LDA gives Pb on the In site in Zr2InSn in P4/mmm (1 out of 8) a N(E) within ~0.4 eV of E_F of 0.584 states/eV per atom. HSE06 predicts that Sr2CoTaO6 in Fm-3m has a theoretical largest energy gap near the Fermi level of 3.971 eV and a theoretical HOMO-LUMO gap of 3.971 eV. HSEsol predicts that Au2Sn in I4/mmm has a N(E) within ~0.2 eV of E_F of 0.268 states/eV per atom and an average Fermi velocity of 12.26 10⁵ m/s. PBEsol predicts that the (100) surface of InGa3 in I4/mmm (10.2 Å film) (remark: doubtful) has a N(E) within ~0.2 eV of E_F of 0.432 states/eV per atom. HSE06 predicts that the (10-10) C14 TiZn2 surface in P63/mmc (8.6-Å-thick slab) has a magnetic moment per atom of 0.5 μB per atom. PBEsol predicts that Ti on the In site in TlCu2InCl6 in R-3 (1 out of 4) has a total spin moment per cell of 1 Bohr magnetons and a maximum local spin moment of 0.844 Bohr magnetons. HSE06+D3(BJ) gives a sheet of VPtSe3Te in Pm (2 layers) a maximum local spin moment of 1.360 Bohr magnetons. PBEsol gives Co2NiAl3 in P3m1 a N(E) within ~0.4 eV of E_F of 0.699 states/eV per atom, a near-E_F spin polarization of -35.15 % and a maximum local spin moment of 1.296 Bohr magnetons. r²SCAN predicts that the (110) MgPt4Pd4 surface in I4/mmm (11.8-Å-thick slab) has a N(E) within ~0.2 eV of E_F of 1.263 states/eV per atom. HSE12s predicts that the (010) PtAl3 surface in Pnma (11.5-Å-thick slab) has a theoretical E_g of 0.0 eV. PBEsol predicts that Ag substituting for In (site 1 of 4) in RhIn5 in Pmma (1 in 20) has a substitutional energy of 0.2 eV. r²SCAN predicts that the (110) FePt5Zn4 surface in P4/mmm (6.0-Å-thick slab) (remark: doubtful) has a N(E) within ~0.2 eV of E_F of 0.345 states/eV per atom and a near-E_F spin polarization of -41.10 %. PBEsol+DMFT predicts that Mn2ZnGa in P4/mmm has a long-time d-shell moment in the paramagnet (maximum over sites) of 2.985 Bohr magnetons and a maximum equal-time d-shell moment of 3.263 Bohr magnetons. mBJ gives a neutral Be-on-Si antisite in orthorhombic BeSiN2 in Pna21 (32-atom cell) a total spin moment per cell of 1.948 Bohr magnetons and a maximum local spin moment of 0.558 Bohr magnetons. PBEsol gives neutral Sn on the Zn site in Rh2ZnSn4 in R-3m (28-atom simulation cell) a N(E) within ~0.4 eV of E_F of 0.421 states/eV per atom. HSE06 gives P substituting for O (site 4 of 4) in CaCuW2O8 in P-1 (1 in 32) (remark: doubtful) a theoretical largest energy gap near the Fermi level of 1.749 eV. HSE06 predicts that the (110) CoPtCuAl5 surface in P4mm (4.0-Å-thick slab) (remark: doubtful: it includes the strain energy of another functional's geometry) has a specific surface energy of 1.4 J/m^2. r2SCAN+D3(BJ)-ATM gives neutral Zn on the Y site (next to 6 Ga and 1 Zn) in Y4ZnGa3 in Pmm2 (32-atom simulation cell) a N(E) within ~0.4 eV of E_F of 0.766 states/eV per atom. mBEEF gives Hf3Au2Al in Fd-3m (remark: doubtful: it includes the strain energy of another functional's geometry) an E_form of -0.6 eV atom⁻¹. LDA gives Hf on the Cr site in C15 TiCr2 (1 out of 16) (remark: doubtful: it includes the strain energy of another functional's geometry) a substitutional energy of 1.6 eV. PBEsol predicts that a neutral Ga vacancy (10-fold site) in LaFe2Ga9 in P6/mmm (24-atom simulation cell) has a N(E) within ~0.4 eV of E_F of 0.480 states/eV per atom. PET-MAD-S 1.6 (machine-learned potential) predicts that a neutral Pd vacancy in Y2Pd2Al in P4/mbm (30-atom cell, from the pure elements) has a ΔE_f of 1.7 eV. PBEsol predicts that a neutral Zn vacancy in ZnIn2Se4 in P-42m (28-atom cell) has a total spin moment per cell of 2 Bohr magnetons and a maximum local spin moment of 0.323 Bohr magnetons. r²SCAN gives a neutral Pt vacancy (site 5 of 5) in Pt12AgZn3 in P4/mmm (32-atom simulation cell) a mean radial shift ⟨Δr⟩ of the defect's first neighbours (negative if inward) of -0.046 Å and a maximum host-atom displacement Δr_max of 0.098 Å. r²SCAN predicts that the (100) YCuSb2 surface in P4/nmm (4.3-Å-thick slab) has an avg. NN distance r_NN of 2.735 Å, a distance between the top and bottom atomic planes of the slab of 3.856 Å and a shortest interatomic distance of 2.613 Å. N12 predicts that Ta substituting for Mo in TiVMo2O10 in P4 (1 in 4) has a total spin moment per cell of 1.001 Bohr magnetons and a maximum local spin moment of 0.414 Bohr magnetons. BEEF-vdW gives Ba3Ni2O6 in I4/mmm a magnetic moment per atom of 0.2 μB per atom. WC predicts that the (110) TiNi4 surface in I4/m (15.9-Å-thick slab) has a work function φ of 4.3 eV. r²SCAN predicts that Pb3SnSe4 in I4/mmm has an a-axis length of 6.140 Å and a c lattice constant of 12.29 Å. TM predicts that S on a lattice site in rhombohedral graphite (carbon) in R-3m (1 out of 64) (remark: doubtful: it includes the strain energy of another functional's geometry) has a substitutional energy of 3.8 eV. DD-RSH-CAM gives Cs5Nb2S4Br9 in Immm a theoretical largest energy gap near the Fermi level of 4.222 eV and a theoretical HOMO-LUMO gap of 4.222 eV. PBEsol gives Ge on the As site in Pd2AsTe in P21/c (1 out of 8) a substitutional energy of -0.3 eV.